{"compound": "H3O⁺ acid-hydrolysis intermediate of Al(OH)2(H2O)-PH2 (AlP cluster) on the path to aqueous Al-P bond cleavage", "system": "3 further explicit waters, etchant at 1 mol/L, hydrolysis; at this point: with the bond whole and no new group other than water on the metal", "method": "B3LYP-D4/C-PCM", "Al-P distance (bond to the leaving group) [Å]": 2.731}